Calculated properties

step in which adsorbed CH2CO and adsorbed O react to give adsorbed CHCO and adsorbed OH on Ru(10-15)
functional: r2SCAN+rVV10//rev-vdW-DF2
remark: not checked against measurements
reaction energy for separately adsorbed reactants and products: 0.03 eV

gas-phase electron-impact dissociative ionization e + GaF2Cl → GaF2⁺ + Cl + 2e
functional: CCSD(T)//ωB97X-D3(BJ)
remark: not checked against measurements
thermodynamic threshold energy at 0 K: 13.40 eV

2H-MoS2 (space group P63/mmc), O on S's site next to a vacancy of S, 2H polytype, at the measured lattice, charge 0, atom: S with 3 Mo at 2.40 to 2.43 Å, 3.1 Å from the defect
functional: r²SCAN
ground-state Bader charge of S: -0.61 e
S Bader charge variation ΔQ with respect to the perfect lattice: 0.02 e

NiAl (space group Pm-3m), under a constant hydrostatic pressure of 8 GPa, in tension along [100], other stresses relaxed, stress and strain counted from the hydrostatic state
functional: r²SCAN
length of the most stretched Ni–Ni bond at 12.5% tensile strain: 3.174 Å
length of the most stretched Ni–Ni bond at 15% tensile strain: 3.245 Å
length of the most stretched Ni–Ni bond at 17.5% tensile strain: 3.315 Å
length of the most stretched Ni–Ni bond at 20% tensile strain: 3.386 Å
length of the most stretched Ni–Ni bond at 22.5% tensile strain: 3.456 Å
length of the most stretched Ni–Ni bond at 25% tensile strain: 3.527 Å

saddle point for the gas-phase AlH(CH3)2 + CH3OH → AlH(CH3O)(CH3) + CH4 protonolysis reaction, singlet path
functional: ωB97X-D3(BJ)
breaking aluminum–carbon bond distance: 2.13 Å
Al-C Mayer bond order (breaking bond): 0.66
breaking hydrogen–oxygen bond distance: 1.19 Å
H-O Mayer bond order (breaking bond): 0.47
bond-forming Al···O distance: 1.88 Å
BO_Mayer(Al–O) of the forming bond: 0.60

isolated system of one neutral aluminum atom and one neutral nickel atom, lowest electronic state found, spin-unrestricted
functional: scalar-relativistic r2SCAN
net number of unpaired spins at a separation of 2 Å: 1

amorphous SiO2 with 4.1 OH per nm², reaction OH* + triazole → C2H2N3* + H2O (triazole = 1,2,4-triazole), 1.45 nm² cell, gas at 10 Pa
functional: transition-state theory on HSE06-D3(BJ)//r2SCAN+rVV10
remark: r2SCAN+rVV10 missed its lab check on sticking probabilities; one patch of a glass that a learned potential made; the slab has a lower form
log10 of net reaction events per site per second at 150 °C, disregarding competing reactions: -5.7
log10 of net reaction events per site per second at 250 °C, disregarding competing reactions: -4.3
log10 of net reaction events per site per second at 350 °C, disregarding competing reactions: -3.9
log10 of net reaction events per site per second at 450 °C, disregarding competing reactions: -3.5

clean (110) surface of molybdenum, reaction MoOCl4 → MoOCl3* + Cl* at a full inhibitor layer of (dimethylamino)trimethylsilane (bound by SiMe3(NMe2) → SiC5H14N* + ½ H2; 2.0 per nm²), 1.54 nm² cell
functional: r2SCAN+rVV10
remark: not checked against measurements; the inhibitors move aside, over an unknown barrier
E(adsorbed products) − E(separated reactants): -6.08 eV